Computed values

Al8V4Sc [No. 139] was studied in HSE06, where its mean density of states in a window of roughly ±0.4 eV centred on EF equals 0.362 states/eV per atom.

Ga2Cu2InMg7 [No. 24] (distant dopant pair) was studied in r2SCAN, where its mean density of states in a window of roughly ±0.4 eV centred on EF equals 0.348 states/eV per atom.

The Lu_{Sc} defect (14-fold site) in Sc4O [No. 15] (site fraction 1/24) was studied in HSE06, where its mean density of states in a window of roughly ±0.4 eV centred on EF equals 1.054 states/eV per atom.

Within HISS, the Cl_{P} defect in Pt5MgP [No. 123] (site fraction 1/4) is found to have a mean density of states in a window of roughly ±0.4 eV centred on EF of 0.286 states/eV per atom.